First-principles data

DFT (PBEsol) run on Pb2Zn2Se3Te [Pm] finished: directionally averaged hole effective mass (harmonic mean) = 0.684 m0, Voigt–Reuss–Hill shear modulus = 17.92 GPa, Young's modulus E in the Hill approximation = 47.29 GPa, Poisson's ratio (Hill) = 0.320, polycrystalline longitudinal elastic wave velocity vl = 3.163 km/s
DFT (r2SCAN) run on AgS₂Sc [P4̄2₁m] finished: directionally averaged hole effective mass (harmonic mean) = 0.600 m0
DFT (PBEsol) run on InAl4AsSb4 [R3m] finished: directionally averaged hole effective mass (harmonic mean) = 0.134 m0
DFT (r2SCAN) run on BaLi₄Sb₂ [R3̄m] finished: directionally averaged hole effective mass (harmonic mean) = 0.356 m0
DFT (r2SCAN) run on CNAS (Al₃Ca₃NbO₁₄Si₂) (remark: doubtful) finished: directionally averaged hole effective mass (harmonic mean) = 3.023 m0
DFT (PBEsol) run on N₂SiSr [Cmce] finished: directionally averaged hole effective mass (harmonic mean) = 0.876 m0
HSE03 run on Cu2AgC3N3S3 [Cm] finished: directionally averaged hole effective mass (harmonic mean) = 0.729 m0, Voigt–Reuss–Hill shear modulus = 11.58 GPa, Young's modulus E in the Hill approximation = 31.26 GPa, highest phonon frequency at q = 0 for the cell used in the calculation = 2264 cm^-1, ΔE_mix vs. R3m CuCNS and R3m AgCNS = 2.845 meV atom⁻¹, Poisson's ratio (Hill) = 0.349
DFT-LDA run on CsH₅K₃Na [Cm] finished: directionally averaged hole effective mass (harmonic mean) = 1.475 m0
DFT-LDA run on ordered Mg₀.₇₅Cd₀.₂₅O [P4̄3m] finished: directionally averaged hole effective mass (harmonic mean) = 1.460 m0
PBEsol+U+SOC run on LaRhH6 [R-3m] finished: directionally averaged hole effective mass (harmonic mean) = 0.397 m0
rMS-RPBEl run on Be₂F₆Mg [P3̄1m] (remark: doubtful) finished: directionally averaged hole effective mass (harmonic mean) = 6.766 m0
DFT (PBEsol) run on Ag₃Cs₃P₂ [R3̄m] finished: directionally averaged hole effective mass (harmonic mean) = 1.028 m0, Voigt–Reuss–Hill shear modulus = 8.43 GPa, Young's modulus E in the Hill approximation = 22.60 GPa, elastic constant C11 = 35.84 GPa, elastic constant C12 = 12.14 GPa